Calculations on the (100) surface of o-HfO₂ (space group Pca2₁) (thickness t = 10.4 Å) with DFT-LDA (remark: doubtful: it includes the strain energy of another functional's geometry) yield a surface formation energy of 2.0 J m-2.